First-principles data

Q: What does r2SCAN ΔSCF on r2SCAN+rVV10 geometries give for a surface Ru atom (bonded to 6 Al and 4 Ru, and to O and Ru of the adsorbate; 0.1 Å below the adsorbate-free surface's top heavy atom; one of 2 alike) beside reacted RuO4 (split into O2Ru (on Al and Ru) and 2 × O (on Al and Ru)) on pristine RuAl (110) facet (surface coverage 1.00 nm⁻²) (remark: its lab check passed, but had no case like this; other products may be lower)?
A: The Ru 3d5/2 binding energy shift relative to the substrate peak is 0.33 eV, the Ru 3d5/2 initial-state shift vs. the substrate line is 0.37 eV and the final-state contribution to the Ru 3d5/2 core-level shift relative to the substrate peak is -0.04 eV.